compound & space group & system & theory & remark & surface energy [J/m2] \\
\hline
Co4FeNi4 & I4/mmm & (001) facet, film thickness 5.2 Å & PBEsol & - & 2.88 \\
CoIrTa4 & P4/mcc & (101) facet, film thickness 7.8 Å & PET-OMat-S (machine-learned potential) & - & 2.47 \\
FeHfMgSc & P4mm & (110) facet, film thickness 8.6 Å & HSE06 & doubtful: it includes the strain energy of another functional's geometry & 1.46 \\
BaBiFMg & P4/nmm & (100) facet, film thickness 7.0 Å & PET-MAD-S 1.6 (machine-learned potential) & - & 0.68 \\
Al2C2Ta3Zr & P3m1 & (11-20) facet, film thickness 7.8 Å & MACE-MPA-0 (machine-learned potential) & - & 2.41 \\
Hg3STe2 & Cmc21 & (100) facet, film thickness 6.7 Å & LDA & doubtful: it includes the strain energy of another functional's geometry & 0.38 \\
Cu2HfS3 & P21/m & (100) facet, film thickness 12.1 Å & HSE06 & - & 0.26 \\
CoMoNi2Si5 & Imm2 & (010) facet, film thickness 3.8 Å & PET-OMat-S (machine-learned potential) & - & 1.51 \\
AlAu & P4/nmm & (001) facet, film thickness 10.5 Å & PET-MAD-S 1.6 (machine-learned potential) & - & 0.70 \\
Co3NiPt4 & I4/mmm & (100) facet, film thickness 3.8 Å & HSE06 & doubtful: it includes the strain energy of another functional's geometry & 1.93 \\
AsNa2Tl & P21/m & (010) facet, film thickness 6.8 Å & HSE06 & - & 0.35 \\
CHfNTa & R-3m & (11-20) facet, film thickness 6.3 Å & HISS & doubtful: it includes the strain energy of another functional's geometry & 3.37 \\
Pd2Si & P4/nmm & (100) surface, 9.3 Å film & TM & doubtful: it includes the strain energy of another functional's geometry & 1.69 \\
CoGaMn & I4mm & (100) facet, film thickness 5.9 Å & MACE-MPA-0 (machine-learned potential) & - & 1.92 \\
Ta3WMo8 & Immm & (001) surface, 4.8 Å film & EAM (force field) & - & 2.34 \\
BaGe2NiSn & I4mm & (100) facet, film thickness 9.1 Å & SevenNet-0 (machine-learned potential) & - & 0.40 \\
AuSiY & P-6m2 & (11-20) facet, film thickness 10.7 Å & LDA & doubtful: it includes the strain energy of another functional's geometry & 1.67 \\
CaMg2S3 & P-3m1 & (10-10) facet, film thickness 9.8 Å & PBEsol+D3 & doubtful: it includes the strain energy of another functional's geometry & 1.67 \\
Ba2CdAsBi & Cmc21 & (100) surface, 9.4 Å film & HSE06 & - & 0.61 \\
La2Y4Sn3O2 & I4/mmm & (101) surface, 4.6 Å film & MS1 & doubtful: it includes the strain energy of another functional's geometry & 0.92 \\
Ba4CaZn & P4/mmm & (101) surface, 8.0 Å film & r2SCAN+rVV10 & doubtful: it includes the strain energy of another functional's geometry & 0.52 \\
La2ScTe2S2 & I4/mmm & (100) surface, 9.5 Å film & r2SCAN & - & 0.51 \\
Bi2MgSr2 & Cmc21 & (100) facet, film thickness 9.7 Å & LDA & doubtful: it includes the strain energy of another functional's geometry & 0.76 \\
Pt2Rh & I41/amd & (001) facet, film thickness 11.6 Å & r2SCAN & - & 2.45 \\